When TS-1 of the aqueous Mo–N bond cleavage of MoO2(OH)–NHMoO2OH (cluster representing an oxidised MoN_x surface) by HCl (3 further explicit waters, etchant at 1 mol/L, its parts already together, a path on which the metal first binds the new group; at this point: Mo-Cl forms) is calculated with ωB97M-V/SMD//B3LYP-D4, the Mo-N Wiberg bond order (bond to the leaving group) is 0.60, the intrinsic atomic orbital charge on the central Mo is 1.90 e, the intrinsic atomic orbital charge on the leaving N is -0.93 e and the Mo-Cl Wiberg bond order (forming bond) is 0.04.
We ran r2SCAN on a Zn atom (bonded to 4 O; 3.32 Å from the defect) at interstitial H (charge -1; as H on metal; nearest metals Zn at 1.7 Å, Zn at 1.7 Å, Ga at 2.9 Å, Zn at 3.2 Å and Zn at 3.2 Å) in amorphous Ga-Zn oxide (Ga:Zn = 1:5) (remark: not checked against measurements; a learned potential made the glass; usually not the lowest form at this charge; without the cell's charged background, about 0.2 eV higher per unit of positive charge; with the core hole its sign may differ) and found that its initial-state Zn 1s binding-energy shift (relative to its element's mean in the defect-free film) is -0.17 eV and its initial-state Zn 1s binding-energy shift (relative to the same atom without the defect) is -0.26 eV.